Computed values

At the PBE0-D3(BJ)/SMD//B3LYP-D4 with 12 explicit outer waters level, [Bi(NO3)(H2O)7]²⁺ = [Bi(NO3)(OH)(H2O)5]⁺ + H2O + H⁺ (aqueous) (ligand, in any protonation state: nitrate) (remark: the same calculation in ωB97M-V/SMD missed its lab check; the method's mean absolute error on like measurements is 2.2 log units; a species often fell apart among outer waters; a species may have a lower form) shows a pKa at 25 °C of 2.0.